According to DFT-PBEsol, hcp Os has a c-axis resistivity–mean free path product of 4.316 10⁻¹⁶ Ω m².

According to PW91, CrSi₂ (0001) (space group P6₄22, #181) (d_slab = 12.7 Å) (remark: doubtful: it includes the strain energy of another functional's geometry) has a surface energy γ of 1.8 J/m².

According to DFT-PBEsol, ordered In₀.₅Sc₀.₅N (010) (space group Cm, #8) (d_slab = 3.5 Å) has a surface energy γ of 1.3 J/m².

At the MACE-MPA-0+D3(BJ) (machine-learned potential) level, YSc₂AlO₆ (space group R3, #146) shows a bulk modulus K of 176 GPa.

According to revPBE, CaCo₂P₂ (100) (space group I4/mmm, #139) (d_slab = 3.9 Å) has a workfunction of 4.2 eV.

At the DFT (LDA) level, rock-salt LaTe (110) (space group Fm-3m, #225) (d_slab = 11.3 Å) shows a workfunction of 3.1 eV.

According to DFT-PBE, Mg2HfZrO6 (space group R3) (remark: doubtful) has a m_h* (harmonic average over directions) of 2.671 m₀.

According to DFT-PBE, β-Ag₂Te (001) (space group P2₁/c, #14) (d_slab = 11.6 Å) has a mean nearest-neighbour distance of 2.812 Å, a slab thickness between the outermost nuclei of 9.451 Å and a shortest interatomic distance d_min of 2.748 Å.

According to vdW-DF-C09, Zr₃C₂ (0001) (space group R-3c, #167) (d_slab = 10.7 Å) (remark: doubtful: it includes the strain energy of another functional's geometry) has a surface energy γ of 1.5 J/m².

At the DFT-PBE level, the (11-20) surface of AuAlO2 (space group R-3m) (8.7 Å film) shows an ionisation energy of 4.6 eV.

At the optB88-vdW level, Si₂GeC (010) (space group Cm, #8) (d_slab = 8.6 Å) (remark: doubtful: it includes the strain energy of another functional's geometry) shows a surface energy γ of 0.7 J/m².

At the DFT (r2SCAN) level, zinc-blende MgSe (space group F-43m, #216) shows a mean atomic volume of 26 Å3/atom.

At the MACE-MPA-0 (machine-learned potential) level, ordered Mg₀.₂Hg₀.₈S (space group I-4m2, #119) shows a lowest zone-center optical phonon frequency (negative if imaginary) of 22.14 1/cm.

At the RPBE level, the (100) surface of AgO4I (space group I-42m) (5.2 Å film) shows a CBM depth below vacuum of 5.6 eV.

According to GFN1-xTB (tight binding), In incorporated on the Sn sublattice in ordered Sn₀.₅Si₁.₅GeC (space group P3m1, #156) (1 out of 4) has a density of states within about 0.4 eV of the Fermi energy of 0.100 states/eV per atom.

At the DFT-PBEsol level, a neutral H interstitial in ordered Sn₀.₇₅Ge₀.₂₅O₂ (space group Cmmm, #65) (24 atoms per supercell) shows a theoretical maximum bandgap in the neighbourhood of the Fermi energy of 1.054 eV and a theoretical energy gap between occupied and unoccupied states of 0.000 eV.

At the DFT-PBEsol level, a neutral B vacancy defect in AlBSb₂ (space group R3m, #160) (28 atoms per supercell) (remark: doubtful) shows a density of states within about 0.4 eV of the Fermi energy of 0.188 states/eV per atom.

According to DFT-PBEsol, the (100) surface of WRuO4 (space group P-421m) (9.5 Å film) has a mean nearest-neighbour distance of 1.888 Å, a slab thickness between the outermost nuclei of 9.603 Å and a shortest interatomic distance d_min of 1.814 Å.

At the GLLB-SC level, a neutral Te vacancy (site 2 of 3) in MgZn5S3Te3 (space group Pm) (24-atom cell) shows a theoretical maximum bandgap in the neighbourhood of the Fermi energy of 2.116 eV and a theoretical energy gap between occupied and unoccupied states of 2.116 eV.

According to MACE-MPA-0 (machine-learned potential), GaBP₂ (space group R3m, #160) has a Voigt–Reuss–Hill shear modulus of 46.06 GPa, an E_Hill of 119.0 GPa, a c11 of 143.5 GPa, a c12 of 54.46 GPa, a c13 of 63.96 GPa and a c33 of 228.5 GPa.

According to DFT (r2SCAN), LaRu₂Si₂ (100) (space group I4/mmm, #139) (d_slab = 8.4 Å) has a workfunction of 4.2 eV.

At the DFT (LDA) level, a neutral S vacancy defect (site 6 of 8) in NbWMo₂S₈ (space group P3m1, #156) (36-atom supercell, referenced to the pure elements) (remark: doubtful: it includes the strain energy of another functional's geometry) shows a defect formation energy of 3.4 eV.

At the r²SCAN+D3(BJ)-ATM level, ordered SnSe₁.₂₅S₀.₇₅ (space group Cm, #8) shows a mean atomic volume of 25 Å3/atom.

According to HSE06@PBE, InGaAlAs3 (space group Imm2) has a theoretical lowest direct band-gap energy E_dir of 1.194 eV.